First-principles data

formula, symmetry, case, theory, result
Cu2V3NbO8, R-3m, -, PBE+U, net spin moment 0.00 μB/atom
orthorhombic Nb₄CP₃, Pmmm, at 20 GPa, rSCAN, N(E) within ~0.2 eV of EF 0.491 states/eV per atom
CSi3, C2, -, PET-MAD-S 1.6 (machine-learned potential), formation energy from the elements 0.45 eV per atom
tetragonal TiMn₄Al₈, I4/mmm, +6.75% shear strain between [110] and [001], DFT (PBE), N(E) within ~0.4 eV of EF 0.737 states/eV per atom; energy relative to the unstrained structure 15.12 meV/atom; shear stress 5.166 GPa